DFT results

We ran rev-vdW-DF2 on subsurface interstitial Si under the Al-terminated Al3Ta(110) surface (1.4 Si atoms/nm², most stable site 2.15 to 5 Å deep) (remark: metastable, as a structure with a displaced host atom lies over 1 eV lower) and found that its vertical offset of Si above the highest atoms of the clean substrate is -3.88 Å, its shortest Si–Al distance is 2.31 Å, its shortest Si–Ta distance is 2.73 Å and its Si Bader charge is -2.71 e. We ran rev-vdW-DF2 on Si substituting for one Cu atom at a depth of 3.7 Å in Cu(110) and found that its vertical offset of Si above the highest atoms of the clean substrate is -3.74 Å, its off-site displacement of Si is 0.00 Å, its shortest Si–Cu distance is 2.53 Å, its Si Bader charge is 0.14 e and its maximal displacement magnitude among host atoms is 0.04 Å. When a single Si_Al defect 1.1 Å beneath the Al-terminated Al$_{3}$Ti(110) surface is calculated with rev-vdW-DF2, the vertical offset of Si above the highest atoms of the clean substrate is -1.09 Å, the off-site displacement of Si is 0.02 Å, the shortest Si–Ti distance is 2.63 Å, the shortest Si–Al distance is 2.77 Å, the Si Bader charge is -1.28 e and the maximal displacement magnitude among host atoms is 0.09 Å. When Si(ads) on the Al (111) facet (silicon in the energetically favored site, area density 2.0 nm⁻²) is calculated with rev-vdW-DF2, the vertical offset of Si above the highest atoms of the clean substrate is 1.77 Å, the shortest Si–Al distance is 2.49 Å and the Si Bader charge is -1.24 e.